Calculated properties

Compound; Symmetry; Method; Average volume per atom [Å^3/atom]
YCeK2Te4; P2/m; r²SCAN+rVV10; 36.4
AuP3; Pmmn; r2SCAN; 19.4